Simulation summary

Formula	Symmetry	Case	Theory	Remark	Isotropic ¹³C hyperfine coupling a [MHz]	Axial ¹³C hyperfine coupling b (A∥ = a + 2b) [MHz]
3C-SiC	F-43m	P on Si's site next to interstitial H, 3C polytype, charge +1, spin 1/2, about C3v symmetry, nucleus: C with 1 P at 1.77 Å and 3 Si at 1.92 Å, 1.77 Å from the atom with the most spin, mean of 3 alike	r²SCAN on HSE06 geometries	this charge is never the stable one; in a test radical the isotropic part was over 25% off the all-electron value	16.8	4.50